First-principles data

## Ir in place of one Si atom 5.0 Å below the Ni/Si-terminated NiSi(010) surface, axes b < a < c
RPBE on rescaled rev-vdW-DF2 geometries results
remark: the same calculation in rev-vdW-DF2 missed its lab check on pure metals
energy to replace one silicon atom with iridium using the elemental solids as reservoirs: 2.19 eV

## Nb_Ta defect 2.2 Å below the Ta(110) surface
rev-vdW-DF2 results
remark: this method missed its lab check on pure metals
energy to replace one tantalum atom with niobium using the elemental solids as reservoirs: 0.00 eV
segregation energy relative to the equivalent site 4.6 Å below the surface (negative if this site is favored): 0.02 eV

## palladium replacing one silicon atom 2.8 Å beneath the C54-phase TiSi2(131) surface terminated by silicon and titanium, axis convention a < b < c
rev-vdW-DF2 results
remark: this method missed its lab check on pure metals
energy to replace one silicon atom with palladium using the elemental solids as reservoirs: 0.70 eV
segregation energy relative to the equivalent site 4.6 Å below the surface (negative if this site is favored): -0.43 eV

## Nb_W defect 1.2 Å beneath the Si-terminated surface of tetragonal WSi2(112)
BEEF-vdW on rescaled rev-vdW-DF2 geometries results
remark: the same calculation in rev-vdW-DF2 missed its lab check on pure metals
energy to replace one tungsten atom with niobium using the elemental solids as reservoirs: -0.53 eV
segregation energy relative to the equivalent site 5.1 Å below the surface (negative if this site is favored): -0.22 eV

## substitutional Zn on the Ta site 3.7 Å below the N-terminated ε-TaN(10-11) surface
r2SCAN+rVV10 on rescaled rev-vdW-DF2 geometries results
remark: the same calculation in rev-vdW-DF2 missed its lab check on pure metals
energy to replace one tantalum atom with zinc using the elemental solids as reservoirs: 3.96 eV

## Rh in place of one Ti atom 4.2 Å below the TiN(100) surface
RPBE on rescaled rev-vdW-DF2 geometries results
remark: the same calculation in rev-vdW-DF2 missed its lab check on pure metals
energy to replace one titanium atom with rhodium using the elemental solids as reservoirs: 5.48 eV

## K_Zr substitutional defect in amorphous Cu50Zr50, mean of the per-site values
PBEsol on r2SCAN geometries results
remark: not checked against measurements; a learned potential made the glass; only 1 site gave a value
substitution energy with bulk K and bulk Zr as reference states: 3.37 eV

## Sb_Ni substitutional defect in amorphous Ni50Ta50, mean of the per-site values
DFT (r2SCAN) results
remark: not checked against measurements; a learned potential made the glass; only 2 sites gave a value
substitution energy with bulk Sb and bulk Ni as reference states: 0.98 eV